compound & symmetry & system & functional & remark & isotropic ²⁷Al HFCC [MHz] & ²⁷Al dipolar hyperfine coupling b (A_∥ = a_iso + 2b) [MHz] \\
\hline
wurtzite AlN & P6_3mc & complex of a vacant N site and S substituting for N (Va_N–S_N), charge -1, spin 1/2, about C1 symmetry, nucleus: Al with 4 N at 1.86 to 1.90 Å, 6.07 Å from the atom with the most spin & r2SCAN on HSE06 geometries & the isotropic part lacks core polarization & 24.9 & 1.64 \\
α-Al2O3 & - & complex of Mg substituting for Al and C substituting for O (Mg_Al–C_O), charge 0, spin 1/2, about C1 symmetry, nucleus: Al with 6 O at 1.83 to 1.98 Å, 2.88 Å from the atom with the most spin & r2SCAN on HSE06 geometries & the isotropic part lacks core polarization & 19.9 & 1.70 \\